Simulation summary

Q: What does r2SCAN meta-GGA give for the (101) face of Ta2NbCo3Si3 in Pnma (no spin)?
A: The E_vac − E_F is 4.2 eV.

Task: estimate the r2SCAN+rVV10 result for the (112) face of Cs2AuH2 in P4/mnc.
Answer: E_vac − E_F 1.9 eV

Task: estimate the r2SCAN meta-GGA result for the (01-11) surface of Hf5As4 in P-3m1.
Answer: E_vac − E_F 4.1 eV

Task: estimate the r2SCAN meta-GGA result for the (010) face of Ni2PtSi6 in C2/c (no spin).
Answer: E_vac − E_F 4.6 eV

Q: What does r2SCAN meta-GGA give for the (01-18) face of Ti2MoN3 in R-3m?
A: The E_vac − E_F is 3.3 eV.

Q: What does r2SCAN meta-GGA give for the (103) face of Co3Rh3Al2 in P4/mmm?
A: The E_vac − E_F is 4.7 eV.

Task: estimate the r2SCAN meta-GGA result for the (0001) face of MgTa5N6 in P63/mmc.
Answer: E_vac − E_F 3.3 eV

Task: estimate the DFT (PBEsol) result for the (021) face of ZnTa3S6 in P21/m.
Answer: E_vac − E_F 5.0 eV

Task: estimate the r2SCAN meta-GGA result for the (131) surface of YCoGe2 in Cmcm (no spin).
Answer: E_vac − E_F 4.1 eV

Task: estimate the r2SCAN meta-GGA result for the (001) face of Ruddlesden-Popper Sr2CoO4.
Answer: E_vac − E_F 3.1 eV

Task: estimate the r2SCAN meta-GGA result for the (010) face of Ba3Co4Al17 in Cmmm (no spin).
Answer: E_vac − E_F 1.8 eV

Task: estimate the r2SCAN meta-GGA result for the (111) face of Mg2VB5 in Cmcm.
Answer: E_vac − E_F 4.1 eV